First-principles data

1. gaseous [(InBr3)2]⁺, doublet, rearranged, cation of: indium tribromide dimer: ωB97X-D3(BJ) In–In separation 3.120 angstrom, minimum In-Br distance 2.373 angstrom